Q: What does PBEsol on HSE06 bands+SOC give for tetragonal ScGaAl2N4 [P-42m]?
A: The direction-averaged μe at room temperature is 528.7 cm2/V·s, the basal-plane component of the electron mobility tensor at room temperature is 513.0 cm2/V·s, the electron mobility (∥ c, 300 K) is 560.1 cm2/V·s, the μn (∥ stress, 300 K) is 560.1 cm2/V·s and the average μe perpendicular to the stress direction at room temperature is 513.0 cm2/V·s.

Task: estimate the PBEsol on HSE06 bands+SOC result for tetragonal AlBN2 [P-4m2] (under 4 GPa pressure).
Answer: direction-averaged μe at room temperature 467.2 cm2/V·s, basal-plane component of the electron mobility tensor at room temperature 466.3 cm2/V·s and electron mobility (∥ c, 300 K) 468.8 cm2/V·s

Q: What does PBEsol on HSE06 bands+SOC give for cubic Ge5Si3 [P-43m]?
A: The direction-averaged μe at room temperature is 1062 cm2/V·s and the directionally averaged hole mobility at room temperature is 1521 cm2/V·s.

Q: What does PBEsol on HSE06 bands+SOC give for rhombohedral GaBP2 [R3m]?
A: The direction-averaged μe at room temperature is 505.2 cm2/V·s, the basal-plane component of the electron mobility tensor at room temperature is 475.0 cm2/V·s, the electron mobility (∥ c, 300 K) is 565.7 cm2/V·s, the mean μe in the strained plane at room temperature is 520.3 cm2/V·s, the out-of-plane electron mobility at room temperature under in-plane strain is 475.0 cm2/V·s and the directionally averaged hole mobility at room temperature is 602.3 cm2/V·s.

Task: estimate the PBEsol on HSE06 bands+SOC result for rhombohedral SrCaTe2 [R-3m].
Answer: direction-averaged μe at room temperature 71.95 cm2/V·s, basal-plane component of the electron mobility tensor at room temperature 71.76 cm2/V·s, electron mobility (∥ c, 300 K) 72.34 cm2/V·s, directionally averaged hole mobility at room temperature 55.43 cm2/V·s, mobility of holes parallel to the basal plane at room temperature 53.31 cm2/V·s and μh along c at room temperature 59.66 cm2/V·s

As measured, Al0.5Ga0.5N (alloy, P63mc) has an electron mobility of 74 cm²/(V s) (film, 4.4e+18 carriers per cm³, n-type, Si-In co-doped). As measured, Al0.5Ga0.5N (alloy, wurtzite, P63mc) has a hole mobility of 2.7 cm²/(V s) (film, 2.2e+17 carriers per cm³, p-type, Mg-doped, on AlN/sapphire template).
Q: What does PBEsol on HSE06 bands+SOC give for trigonal GaAlN2 [P3m1] (under biaxial strain of -2.4% in the (10-10) plane)?
A: The direction-averaged μe at room temperature is 966.2 cm2/V·s, the mean μe in the strained plane at room temperature is 873.9 cm2/V·s, the out-of-plane electron mobility at room temperature under in-plane strain is 1151 cm2/V·s, the directionally averaged hole mobility at room temperature is 72.18 cm2/V·s, the mean in-plane hole mobility at room temperature (plane of strain) is 89.02 cm2/V·s and the μh,⊥ (⊥ to strained plane, T = 300 K) is 38.49 cm2/V·s.

As measured, unstrained CdS (P63mc) has a hole mobility of 0.005 m²/(V s) (300 K, pure). As measured, unstrained CdS (sphalerite, F-43m) has an electron mobility of 20 cm²/(V s).
Q: What does PBEsol on HSE06 bands+SOC give for zinc-blende cadmium sulfide (+3% [110]/[001] shear strain)?
A: The direction-averaged μe at room temperature is 414.3 cm2/V·s and the directionally averaged hole mobility at room temperature is 37.76 cm2/V·s.

Q: What does PBEsol on HSE06 bands+SOC give for trigonal ZnSiN2 (zinc silicon nitride) [P3m1] ([11-20] axis strained uniaxially by +1.5%)?
A: The direction-averaged μe at room temperature is 484.4 cm2/V·s, the μn (∥ stress, 300 K) is 543.1 cm2/V·s, the average μe perpendicular to the stress direction at room temperature is 455.1 cm2/V·s, the directionally averaged hole mobility at room temperature is 42.48 cm2/V·s, the μh along the stress axis at room temperature is 31.32 cm2/V·s and the μp (⊥ stress, avg., 300 K) is 48.05 cm2/V·s.